{"formula": "Si occupying an Al site at the coincidence-site-lattice Σ7 (321)[-111] symmetric tilt boundary in CsCl-type NiAl", "case": "solute replacing Al at 1.1 Å from the GB plane, coverage of 1 atom per 0.92 nm²", "xc": "DFT-r2SCAN", "remark": "not checked against measurements", "segregation energy relative to a substitutional site in bulk NiAl (negative = favorable segregation) [eV]": -0.05}